Mg/Ti co-substituted wurtzite AlN with cation-site fractions of 16.7% Mg and 16.7% Ti, (0001) film at 0% biaxial strain, one quasi-random Al32Mg8Ti8N48 cell, uniform polarization reversal through the layered hexagonal structure | PBEsol (remark: not checked against measurements) | energy barrier for polarization reversal: 220.0 meV per formula unit | energy of the switched state relative to the initial state, with the dopant sites unchanged: -1.4 meV per formula unit | ½ΔP on switching, c-axis component: 123.2 μC/cm2
Y/F co-substituted polar orthorhombic Hf<sub>0.5</sub>Zr<sub>0.5</sub>O<sub>2</sub>, Y at 3.12% of the cation sublattice and F at 1.56% of the anion sublattice, stress-free, one quasi-random Zr16Hf15YO63F cell, uniform polarization reversal through the tetragonal structure | HSE06 on r2SCAN+rVV10 geometries (remark: not checked against measurements) | energy barrier for polarization reversal: 57.8 meV per formula unit
Pca2₁ ZrO<sub>2</sub> with Al on 6.25% and Ta on 6.25% of the cation sites, (001) film at 0% biaxial strain, one quasi-random Zr28Al2Ta2O64 cell, uniform polarization reversal with the polar and spacer layers swapping roles | HSE06 on r2SCAN+rVV10 geometries (remark: not checked against measurements) | energy barrier for polarization reversal: 16.5 meV per formula unit
polar orthorhombic (Pca21) Hf0.5Zr0.5O2 with S on 6.25% of the anion sites, stress-free, one quasi-random Hf16Zr16O60S4 cell, lowest unconstrained path found for polarization reversal in 32 formula units | r2SCAN (remark: not checked against measurements; the path passes a structure below both polar states) | energy barrier for polarization reversal: 20.7 meV per formula unit
Mg/Zr co-substituted wurtzite AlN with cation-site fractions of 16.7% Mg and 16.7% Zr, (0001) film at +3% biaxial strain, one quasi-random Al32Mg8Zr8N48 cell, lowest unconstrained path found for polarization reversal in 48 formula units | PBEsol (remark: not checked against measurements) | energy barrier for polarization reversal: 39.5 meV per formula unit
Al/H co-substituted polar orthorhombic ZrO<sub>2</sub>, Al at 6.25% of the cation sublattice and H at 3.12% of the anion sublattice, stress-free, one quasi-random Zr30Al2O62H2 cell, uniform polarization reversal through the tetragonal structure | r2SCAN (remark: not checked against measurements) | energy barrier for polarization reversal: 42.0 meV per formula unit | energy of the switched state relative to the initial state, with the dopant sites unchanged: 34.3 meV per formula unit | ½ΔP on switching, c-axis component: 45.8 μC/cm2
Hf<sub>0.5</sub>Zr<sub>0.5</sub>O<sub>2</sub>, polar orthorhombic Pca21 structure, O sublattice 1.56% vacant with no charge compensation, (001) film at 0% biaxial strain, one quasi-random Hf16Zr16O63 cell, uniform polarization reversal through the tetragonal structure | r2SCAN+rVV10 (remark: not checked against measurements) | energy barrier for polarization reversal: 63.3 meV per formula unit | energy of the switched state relative to the initial state, with the dopant sites unchanged: -0.2 meV per formula unit | ½ΔP on switching, c-axis component: 54.8 μC/cm2
Zn/Ti co-substituted wurtzite AlN with cation-site fractions of 8.33% Zn and 8.33% Ti, (0001) film at +2% biaxial strain, one quasi-random Al40Zn4Ti4N48 cell, uniform polarization reversal through the layered hexagonal structure | r2SCAN (remark: not checked against measurements) | energy barrier for polarization reversal: 229.8 meV per formula unit | energy of the switched state relative to the initial state, with the dopant sites unchanged: 3.2 meV per formula unit | ½ΔP on switching, c-axis component: 120.6 μC/cm2
Pca2₁ HfO<sub>2</sub> with Mg on 3.12% and Mo on 3.12% of the cation sites, stress-free, one quasi-random Hf30MgMoO64 cell, uniform polarization reversal with oxygen crossing the cation planes, through Pbcm | LDA (remark: not checked against measurements) | energy barrier for polarization reversal: 156.8 meV per formula unit | energy of the switched state relative to the initial state, with the dopant sites unchanged: -0.5 meV per formula unit | ½ΔP on switching, c-axis component: 68.1 μC/cm2
La/H co-substituted polar orthorhombic Hf<sub>0.5</sub>Zr<sub>0.5</sub>O<sub>2</sub>, La at 3.12% of the cation sublattice and H at 1.56% of the anion sublattice, stress-free, one quasi-random Zr16Hf15LaO63H cell, uniform polarization reversal through the tetragonal structure | LDA (remark: not checked against measurements) | energy barrier for polarization reversal: 57.0 meV per formula unit | energy of the switched state relative to the initial state, with the dopant sites unchanged: 13.9 meV per formula unit | ½ΔP on switching, c-axis component: 53.7 μC/cm2
polar orthorhombic (Pca21) ZrO<sub>2</sub> with Ce on 6.25% of the cation sites, (001) film at +2% biaxial strain, one quasi-random Zr30Ce2O64 cell, uniform polarization reversal with the polar and spacer layers swapping roles | LDA (remark: not checked against measurements) | energy barrier for polarization reversal: 34.5 meV per formula unit | energy of the switched state relative to the initial state, with the dopant sites unchanged: 0.0 meV per formula unit | ½ΔP on switching, c-axis component: 47.4 μC/cm2
polar orthorhombic (Pca21) Hf<sub>0.75</sub>Zr<sub>0.25</sub>O<sub>2</sub> with Sr on 6.25% of the cation sites and compensating vacancies on 3.12% of the O sites, stress-free, one quasi-random Hf23Zr7Sr2O62 cell, uniform polarization reversal through the tetragonal structure | r2SCAN (remark: not checked against measurements; the tetragonal structure is distorted) | energy barrier for polarization reversal: 66.4 meV per formula unit | energy of the switched state relative to the initial state, with the dopant sites unchanged: 64.8 meV per formula unit | ½ΔP on switching, c-axis component: 40.4 μC/cm2
polar orthorhombic (Pca21) HfO2 with Al on 6.25% of the cation sites, Gd on 6.25% of the cation sites and compensating vacancies on 3.12% of the O sites, stress-free, one quasi-random Hf28Al2Gd2O62 cell, lowest unconstrained path found for polarization reversal in 32 formula units | r2SCAN+rVV10 (remark: not checked against measurements; the polar phase is strongly distorted; the saddle is unconfirmed) | energy barrier for polarization reversal: 28.7 meV per formula unit
polar orthorhombic (Pca21) HfO2 with Si on 3.12% of the cation sites and Sn on 3.12% of the cation sites, stress-free, one quasi-random Hf30SiSnO64 cell, uniform polarization reversal with the polar and spacer layers swapping roles | HSE06 on r2SCAN+rVV10 geometries (remark: not checked against measurements; may be too low, as this method's own top may lie elsewhere; another path to the same state is lower) | energy barrier for polarization reversal: 15.5 meV per formula unit
wurtzite AlN with In on 8.33% of the cation sites and Y on 8.33% of the cation sites, stress-free, one quasi-random Al40In4Y4N48 cell, uniform polarization reversal through the layered hexagonal structure | LDA (remark: not checked against measurements) | energy barrier for polarization reversal: 225.6 meV per formula unit | energy of the switched state relative to the initial state, with the dopant sites unchanged: 4.9 meV per formula unit | ½ΔP on switching, c-axis component: 126.7 μC/cm2
polar orthorhombic (Pca21) ZrO<sub>2</sub> with Nd on 6.25% of the cation sites and compensating vacancies on 1.56% of the O sites, (111) film at -2% biaxial strain, one quasi-random Zr30Nd2O63 cell, lowest unconstrained path found for polarization reversal in 32 formula units | r2SCAN+rVV10 (remark: not checked against measurements) | energy barrier for polarization reversal: 28.1 meV per formula unit
Ca/Zr co-substituted wurtzite AlN with cation-site fractions of 8.33% Ca and 8.33% Zr, (0001) film at +2% biaxial strain, one quasi-random Al40Ca4Zr4N48 cell, uniform polarization reversal through the layered hexagonal structure | r2SCAN (remark: not checked against measurements) | energy barrier for polarization reversal: 245.0 meV per formula unit | energy of the switched state relative to the initial state, with the dopant sites unchanged: 11.2 meV per formula unit | ½ΔP on switching, c-axis component: 111.3 μC/cm2
Ca/Si co-substituted wurtzite Al<sub>0.75</sub>Sc<sub>0.25</sub>N with cation-site fractions of 4.17% Ca and 4.17% Si, stress-free, one quasi-random Al32Sc12Si2Ca2N48 cell, lowest unconstrained path found for polarization reversal in 48 formula units | r2SCAN (remark: not checked against measurements) | energy barrier for polarization reversal: 73.1 meV per formula unit
wurtzite GaN with Ca on 8.33% of the cation sites and Hf on 8.33% of the cation sites, (0001) film at 0% biaxial strain, one quasi-random Ga40Ca4Hf4N48 cell, uniform polarization reversal through the layered hexagonal structure | r2SCAN (remark: not checked against measurements) | energy barrier for polarization reversal: 437.3 meV per formula unit | energy of the switched state relative to the initial state, with the dopant sites unchanged: 13.3 meV per formula unit | ½ΔP on switching, c-axis component: 123.2 μC/cm2
Li/Si co-substituted wurtzite GaN with cation-site fractions of 8.33% Li and 16.7% Si, stress-free, one quasi-random Ga36Si8Li4N48 cell, lowest unconstrained path found for polarization reversal in 48 formula units | PBEsol (remark: not checked against measurements) | energy barrier for polarization reversal: 117.9 meV per formula unit
Pca2₁ ZrO<sub>2</sub> with Mg on 6.25% and W on 6.25% of the cation sites, stress-free, one quasi-random Zr28Mg2W2O64 cell, uniform polarization reversal with the polar and spacer layers swapping roles | r2SCAN+rVV10 (remark: not checked against measurements; the band's highest image may be no saddle; another path to the same state is lower) | energy barrier for polarization reversal: 71.7 meV per formula unit
wurtzite GaN with In on 16.7% of the cation sites, (0001) film at -1% biaxial strain, one quasi-random Ga40In8N48 cell, uniform polarization reversal through the layered hexagonal structure | r2SCAN (remark: not checked against measurements) | energy barrier for polarization reversal: 585.9 meV per formula unit | energy of the switched state relative to the initial state, with the dopant sites unchanged: 0.2 meV per formula unit | ½ΔP on switching, c-axis component: 132.2 μC/cm2
polar orthorhombic (Pca21) ZrO<sub>2</sub> with In on 6.25% of the cation sites and compensating vacancies on 1.56% of the O sites, (111) film at -2% biaxial strain, one quasi-random Zr30In2O63 cell, lowest unconstrained path found for polarization reversal in 32 formula units | LDA (remark: not checked against measurements) | energy barrier for polarization reversal: 13.5 meV per formula unit
wurtzite AlN with Mg on 8.33% of the cation sites and Ti on 8.33% of the cation sites, (0001) film at +1% biaxial strain, one quasi-random Al40Mg4Ti4N48 cell, uniform polarization reversal through the layered hexagonal structure | PBEsol (remark: not checked against measurements) | energy barrier for polarization reversal: 215.1 meV per formula unit | energy of the switched state relative to the initial state, with the dopant sites unchanged: 5.3 meV per formula unit | ½ΔP on switching, c-axis component: 122.3 μC/cm2